Computed values

ZnKP in P63/mmc by r2SCAN meta-GGA → mean Bader basin volume (K) 21.4 Å³, mean Bader basin volume (Zn) 18.5 Å³, mean Bader basin volume (P) 32.5 Å³
PdCuKSe5 in P21/m by r2SCAN meta-GGA → electron mass (along b) 1.2 m_e, electron mass (at 8° from a) 1.5 m_e, electron mass (at 8° from the normal to the ab plane) 3.5 m_e
CeCoGe in P4/nmm by r2SCAN meta-GGA → magnetisation 0.039 T, spin polarisation at Fermi level -43 %
PbFr2F6 in P-3m1 by r2SCAN meta-GGA → mean Bader basin volume (Fr) 38.0 Å³, mean Bader basin volume (Pb) 13.0 Å³, mean Bader basin volume (F) 16.7 Å³